Relaxed structures from a DFT study of Ga on Mg's site next to interstitial H in MgO (Fm-3m)

They can include metastable forms, forms that only their symmetry keeps from distorting, and reference structures, such as a clean host or a free molecule. Many lattices were held, and may come from another functional. Learned potentials proposed many of the starting structures, and made any amorphous part.

A supercell with the defect (1 Ga, 1 H, 38 Mg and 39 O atoms, charge -2), relaxed in r2SCAN:
79
Lattice="-6.3057 4.2038 -6.3057 4.2038 6.3057 -6.3057 6.3057 -4.2038 -6.3057" pbc="T T T"
O 4.172 6.315 -16.798
O 4.207 4.24 -14.76
Mg 2.108 4.199 -14.722
Mg 6.3 4.204 -14.713
O 2.125 6.286 -14.694
O 4.087 2.372 -12.743
O -0.034 2.134 -12.618
Mg 2.094 2.091 -12.623
Mg 6.284 2.083 -12.589
O 8.396 2.097 -12.602
Mg 10.423 2.115 -12.614
Mg 0.007 4.201 -12.619
O 2.071 4.222 -12.613
O 6.321 4.212 -12.607
Mg 4.211 4.269 -12.625
Mg 2.093 6.234 -12.604
O -0.027 6.288 -12.609
O 4.222 6.288 -12.6
Mg 0.047 8.474 -12.597
H 5.273 1.054 -11.547
Mg -2.095 4.21 -10.59
Mg 2.089 -0.005 -10.516
Mg 6.288 0.021 -10.517
O 8.409 -0.002 -10.505
O -2.074 2.118 -10.534
Mg -0.002 2.106 -10.519
O 2.113 2.1 -10.509
Mg 4.245 2.087 -10.516
Mg 8.414 2.123 -10.471
O 0.036 4.205 -10.543
Mg 2.124 4.189 -10.512
O 4.224 4.216 -10.502
Mg 6.335 4.241 -10.482
O -2.104 6.335 -10.545
Mg -0.003 6.3 -10.519
O 2.096 6.276 -10.484
Mg -2.104 8.419 -10.519
O -0.021 8.386 -10.511
O 6.437 2.258 -10.351
O 4.079 -0.127 -10.229
O -2.078 4.235 -8.675
O 4.194 -2.151 -8.364
Mg 6.29 -2.104 -8.413
Mg -0.012 0.008 -8.411
O 2.059 0.001 -8.365
O 6.314 0 -8.396
O 0.003 2.085 -8.435
Mg 2.111 2.098 -8.408
O 4.219 2.117 -8.394
Mg 6.335 2.129 -8.371
Mg -2.091 2.158 -8.358
Mg -4.159 4.226 -8.354
Mg -0.006 4.19 -8.43
O 2.15 4.192 -8.45
Mg 4.226 4.219 -8.413
O 6.322 4.257 -8.361
O -4.23 6.308 -8.436
Mg -2.111 6.3 -8.43
O -0.003 6.303 -8.41
Mg 2.087 6.284 -8.409
O 4.178 6.314 -8.426
Mg 4.19 -0.012 -8.333
O 0.267 4.071 -6.443
Mg 4.191 -2.121 -6.3
Mg 2.09 -0.001 -6.302
O 4.203 -0.002 -6.31
O -2.082 1.842 -6.278
Mg -0.014 2.089 -6.318
O 2.144 2.056 -6.308
Mg 4.216 2.118 -6.313
O -4.48 4.239 -6.279
Mg 2.165 4.175 -6.32
O 4.191 4.195 -6.311
Ga -2.018 4.29 -6.221
Mg -0.004 0.005 -4.193
O 2.081 0.008 -4.224
Mg -2.117 2.088 -4.209
O -0.006 2.108 -4.205
Mg 2.096 2.1 -4.217

A supercell with the defect (1 Ga, 1 H, 38 Mg and 39 O atoms, charge -2), relaxed in HSE06:
79
Lattice="-6.3057 4.2038 -6.3057 4.2038 6.3057 -6.3057 6.3057 -4.2038 -6.3057" pbc="T T T"
O 4.172 6.315 -16.797
O 4.207 4.239 -14.76
Mg 2.108 4.199 -14.721
Mg 6.3 4.204 -14.713
O 2.125 6.286 -14.694
O 4.087 2.37 -12.743
O -0.034 2.136 -12.618
Mg 2.093 2.092 -12.623
Mg 6.286 2.086 -12.589
O 8.396 2.097 -12.602
Mg 10.423 2.115 -12.614
Mg 0.007 4.201 -12.619
O 2.071 4.223 -12.613
O 6.322 4.212 -12.607
Mg 4.211 4.267 -12.625
Mg 2.093 6.235 -12.604
O -0.028 6.289 -12.61
O 4.223 6.287 -12.6
Mg 0.047 8.474 -12.597
H 5.275 1.056 -11.546
Mg -2.095 4.211 -10.589
Mg 2.088 -0.005 -10.515
Mg 6.29 0.02 -10.514
O 8.408 -0.002 -10.505
O -2.073 2.118 -10.534
Mg -0.002 2.106 -10.519
O 2.114 2.1 -10.508
Mg 4.244 2.09 -10.513
Mg 8.414 2.123 -10.47
O 0.037 4.206 -10.543
Mg 2.124 4.19 -10.512
O 4.224 4.215 -10.501
Mg 6.335 4.24 -10.482
O -2.104 6.335 -10.545
Mg -0.003 6.301 -10.519
O 2.096 6.276 -10.483
Mg -2.104 8.419 -10.519
O -0.021 8.386 -10.511
O 6.438 2.259 -10.35
O 4.079 -0.126 -10.231
O -2.078 4.235 -8.674
O 2.15 4.192 -8.45
O 4.194 -2.152 -8.363
Mg 6.289 -2.104 -8.413
Mg -0.012 0.007 -8.41
O 2.059 0 -8.365
O 6.315 0 -8.397
O 0.003 2.085 -8.435
Mg 2.111 2.098 -8.407
O 4.218 2.118 -8.395
Mg 6.335 2.129 -8.371
Mg -2.091 2.157 -8.359
Mg -4.16 4.226 -8.354
Mg -0.005 4.19 -8.43
Mg 4.226 4.219 -8.412
O 6.322 4.257 -8.361
O -4.231 6.308 -8.437
Mg -2.111 6.301 -8.43
O -0.003 6.304 -8.409
Mg 2.087 6.284 -8.409
O 4.177 6.314 -8.427
Mg 4.19 -0.012 -8.334
O 0.265 4.071 -6.443
Mg 4.191 -2.12 -6.3
Mg 2.09 -0.002 -6.302
O 4.203 -0.002 -6.311
O -2.081 1.844 -6.278
Mg -0.012 2.088 -6.319
O 2.144 2.055 -6.308
Mg 4.215 2.119 -6.313
O -4.48 4.24 -6.279
Mg 2.164 4.175 -6.32
O 4.189 4.195 -6.311
Ga -2.02 4.288 -6.223
Mg -0.004 0.005 -4.193
O 2.081 0.007 -4.224
Mg -2.116 2.087 -4.208
O -0.005 2.108 -4.205
Mg 2.096 2.1 -4.217

A supercell with the defect (1 Ga, 1 H, 38 Mg and 39 O atoms, charge -2), relaxed in PBEsol:
79
Lattice="-6.3057 4.2038 -6.3057 4.2038 6.3057 -6.3057 6.3057 -4.2038 -6.3057" pbc="T T T"
O 4.175 6.315 -16.799
O 4.208 4.241 -14.758
Mg 2.108 4.2 -14.721
Mg 6.301 4.205 -14.712
O 2.124 6.288 -14.694
O 4.086 2.372 -12.742
O -0.031 2.134 -12.617
Mg 2.095 2.093 -12.623
Mg 6.28 2.08 -12.591
O 8.396 2.096 -12.602
Mg 10.426 2.115 -12.614
Mg 0.007 4.202 -12.618
O 2.071 4.223 -12.612
O 6.322 4.213 -12.606
Mg 4.211 4.272 -12.624
Mg 2.093 6.238 -12.604
O -0.026 6.292 -12.608
O 4.221 6.293 -12.599
Mg 0.043 8.469 -12.598
H 5.264 1.045 -11.557
Mg -2.094 4.211 -10.586
Mg 2.091 -0.005 -10.514
Mg 6.285 0.02 -10.521
O 8.41 -0.001 -10.505
O -2.074 2.118 -10.532
Mg 0 2.106 -10.519
O 2.113 2.1 -10.509
Mg 4.24 2.083 -10.522
Mg 8.415 2.12 -10.474
O 0.036 4.206 -10.54
Mg 2.125 4.19 -10.513
O 4.224 4.216 -10.503
Mg 6.332 4.239 -10.484
O -2.104 6.333 -10.542
Mg -0.002 6.301 -10.516
O 2.097 6.279 -10.484
Mg -2.102 8.42 -10.517
O -0.021 8.386 -10.51
O 6.434 2.253 -10.357
O 4.079 -0.126 -10.23
O -2.08 4.233 -8.661
O 4.195 -2.15 -8.363
Mg 6.29 -2.102 -8.413
Mg -0.011 0.009 -8.41
O 2.06 0.002 -8.364
O 6.315 0.001 -8.396
O 0.004 2.085 -8.435
Mg 2.111 2.099 -8.407
O 4.218 2.117 -8.395
Mg 6.332 2.127 -8.374
Mg -2.092 2.151 -8.365
Mg -4.164 4.225 -8.359
Mg -0.004 4.191 -8.427
O 2.151 4.193 -8.449
Mg 4.227 4.217 -8.414
O 6.319 4.253 -8.365
O -4.23 6.309 -8.436
Mg -2.111 6.302 -8.427
O -0.003 6.304 -8.409
Mg 2.088 6.284 -8.407
O 4.181 6.314 -8.425
Mg 4.191 -0.011 -8.331
O 0.268 4.072 -6.442
Mg 4.191 -2.121 -6.298
Mg 2.091 0 -6.301
O 4.204 -0.002 -6.308
O -2.084 1.857 -6.281
Mg -0.011 2.092 -6.318
O 2.145 2.056 -6.306
Mg 4.216 2.118 -6.312
O -4.467 4.238 -6.281
Mg 2.169 4.177 -6.319
O 4.196 4.196 -6.311
Ga -2.038 4.272 -6.239
Mg -0.005 0.007 -4.193
O 2.082 0.008 -4.22
Mg -2.116 2.09 -4.207
O -0.005 2.108 -4.205
Mg 2.096 2.102 -4.216

A supercell with the defect (1 Ga, 1 H, 38 Mg and 39 O atoms, charge -2), relaxed in RPBE:
79
Lattice="-6.3057 4.2038 -6.3057 4.2038 6.3057 -6.3057 6.3057 -4.2038 -6.3057" pbc="T T T"
O 4.176 6.315 -16.8
O 4.207 4.24 -14.757
Mg 2.107 4.2 -14.721
Mg 6.302 4.204 -14.711
O 2.125 6.29 -14.694
O 4.087 2.372 -12.739
O -0.031 2.134 -12.617
Mg 2.095 2.093 -12.623
Mg 6.275 2.074 -12.586
O 8.395 2.096 -12.601
Mg 10.425 2.116 -12.615
Mg 0.007 4.202 -12.618
O 2.071 4.222 -12.613
O 6.321 4.212 -12.605
Mg 4.212 4.274 -12.623
Mg 2.092 6.238 -12.603
O -0.025 6.293 -12.607
Mg 0.043 8.468 -12.597
H 5.262 1.045 -11.557
Mg -2.095 4.212 -10.586
Mg 2.091 -0.005 -10.514
Mg 6.28 0.025 -10.527
O 8.41 0 -10.505
O -2.074 2.118 -10.53
Mg 0.001 2.107 -10.518
O 2.113 2.099 -10.509
Mg 4.242 2.078 -10.528
Mg 8.415 2.119 -10.475
O 0.036 4.206 -10.54
Mg 2.126 4.189 -10.513
O 4.224 4.216 -10.504
Mg 6.332 4.239 -10.485
O -2.104 6.333 -10.541
Mg -0.002 6.301 -10.515
O 2.097 6.279 -10.484
Mg -2.102 8.42 -10.517
O -0.02 8.386 -10.509
O 6.434 2.251 -10.359
O 4.081 -0.124 -10.23
O -2.08 4.233 -8.66
O 4.195 -2.15 -8.363
Mg 6.29 -2.1 -8.414
Mg -0.011 0.01 -8.409
O 2.061 0.001 -8.365
O 6.314 0.002 -8.397
O 0.005 2.086 -8.434
Mg 2.113 2.099 -8.407
O 4.219 2.116 -8.396
Mg 6.331 2.126 -8.374
Mg -2.092 2.151 -8.366
Mg -4.164 4.225 -8.359
Mg -0.004 4.191 -8.426
O 2.151 4.193 -8.449
Mg 4.228 4.216 -8.416
O 6.32 4.253 -8.366
O -4.23 6.31 -8.436
Mg -2.111 6.303 -8.425
O -0.004 6.303 -8.407
Mg 2.087 6.284 -8.405
O 4.182 6.314 -8.425
Mg 4.192 -0.01 -8.33
O 0.268 4.075 -6.438
Mg 4.19 -2.122 -6.297
O 0.017 -0.011 -6.293
Mg 2.091 -0.001 -6.3
O 4.204 -0.002 -6.307
O -2.084 1.857 -6.281
Mg -0.011 2.093 -6.318
O 2.145 2.057 -6.307
Mg 4.216 2.118 -6.312
O -4.467 4.237 -6.281
Mg 2.171 4.178 -6.319
O 4.198 4.196 -6.311
Ga -2.045 4.265 -6.246
Mg -0.005 0.008 -4.193
O 2.083 0.009 -4.219
Mg -2.115 2.091 -4.207
O -0.006 2.11 -4.206
Mg 2.095 2.104 -4.215
